Computed values

Calculations on GaBNP in P-6m2 (uniaxial strain ∥ [11-20]: +1.6%) with HSE06@PBE yield a calculated energy band gap of 0.63 eV.

Calculations on LaY3N4 in Cmmm (+2% biaxial strain in the (001) plane) with r2SCAN0 yield a calculated energy band gap of 1.97 eV.

Calculations on ZrTiS2Se2 in P3m1 with r2SCAN+rVV10 yield a calculated energy band gap of 0.32 eV.

With PBEsol, we obtain for rock-salt NbC in Fm-3m (-0.8% biaxial strain in the (001) plane) a calculated energy band gap of 0.00 eV. Experimentally, unstrained NbC (NaCl type, Fm-3m) has a band gap of 0 eV (a metal, no gap).

Calculations on GaAlNP in P3m1 (+2% biaxial strain in the (0001) plane) with HSE06 yield a calculated energy band gap of 0.27 eV.

With PBE+D3(BJ), we obtain for ordered AlAs0.25Sb0.75 in I-42m ((001) plane strained biaxially by -1.2%) a calculated energy band gap of 1.09 eV.

Calculations on In2GaSe2S2 in P3m1 (at 2 GPa) with LDA yield a calculated energy band gap of 0.00 eV.

With AM05, we obtain for W5Ta3 in Pmmm a calculated energy band gap of 0.00 eV.

With GLLB-SC, we obtain for WS2 in P63/mmc (-0.75% uniaxial strain along [1-100]) a calculated energy band gap of 1.37 eV. In experiments on unstrained WS2 (2H, P63/mmc), the band gap is 1.35 eV (single crystal, 300 K, indirect, optical absorption).

With LDA, we obtain for SnAl2ZnO6 in P-3m1 a calculated energy band gap of 0.00 eV.

With HSE06@PBE, we obtain for Mg3PbS2Se2 in Cmmm a calculated energy band gap of 1.88 eV.

Calculations on Sn2Cu3Ag3 in Pm (uniaxial ε_[010] = +1.5%, ε⊥ = 0) with LDA yield a calculated energy band gap of 0.00 eV.